We ran r²SCAN+rVV10 on a-Al0.5B0.5O1.5 (remark: a learned potential made the glass) and found that its specific heat capacity in the harmonic approximation at 100 K is 0.270 J/(g K), its specific heat capacity in the harmonic approximation at 150 K is 0.441 J/(g K), its specific heat capacity in the harmonic approximation at 200 K is 0.593 J/(g K), its specific heat capacity in the harmonic approximation at 250 K is 0.724 J/(g K), its specific heat capacity in the harmonic approximation at 300 K is 0.833 J/(g K) and its specific heat capacity in the harmonic approximation at 400 K is 0.998 J/(g K).

We ran r²SCAN+rVV10 on a-Se0.44Ge0.37Sb0.19 (remark: a learned potential made the glass) and found that its specific heat capacity in the harmonic approximation at 100 K is 0.210 J/(g K), its specific heat capacity in the harmonic approximation at 150 K is 0.248 J/(g K), its specific heat capacity in the harmonic approximation at 200 K is 0.266 J/(g K), its specific heat capacity in the harmonic approximation at 250 K is 0.276 J/(g K), its specific heat capacity in the harmonic approximation at 300 K is 0.281 J/(g K) and its specific heat capacity in the harmonic approximation at 400 K is 0.287 J/(g K).